Computed values

[r2SCAN+rVV10] Ir1 Mo1 Se4 in #1: bulk modulus of elasticity = 35.8 GPa
[r2SCAN with HSE06 band edges] barium tetragermanate in #150, Ge(i), in the growth that favours it most: midgap formation energy = 1.06 eV
[r2SCAN meta-GGA] Co5 Pt2 Rh1 in #107: zz component of the Pt electric-field-gradient tensor in its principal axis system = 4.25 ×10²¹ V/m², electric field gradient asymmetry η at the platinum nucleus = 0.79
[r2SCAN + spin-orbit coupling] TiP-type HfP in P63/mmc, electrons (remark: The undoped crystal's own electrons and holes change the coefficient by 10 μV/K or more up to 10²¹ per cm³ at 300 K, up to 10²¹ at 600 K and up to 10²¹ at 900 K, and the second set's often at heavier doping and lower temperature too. Those values hang on the overlap, and on giving electrons and holes the same relaxation time. r2SCAN can close a real gap): S (300 K, doping 1e+18 cm⁻³) = -15 uV/K, S (300 K, doping 1e+19 cm⁻³) = -15 uV/K
[HSE06 hybrid DFT] tetragonal strontium magnesium tungstate, v(W): (+3/+2) CTL above the VBM = 1.21 eV
[r2SCAN with HSE06 band edges] LiTaF6 in R-3, Hf on Ta's site (remark: further charges may be stable): (0/-1) CTL above the VBM = 3.98 eV, (0/-1) CTL below the CBM = 4.64 eV
[r2SCAN + spin-orbit coupling] Mn1 O6 Ru1 Zn1 in #102: magnetic anisotropy constant K = 0.93 MJ/m³, magnetic anisotropy energy (MAE) = 0.27 meV per magnetic atom
[r2SCAN meta-GGA] Rh2AsO6 in P42/mnm: spin-wave stiffness coefficient = 216 meV Å², Aex = 0.92 pJ/m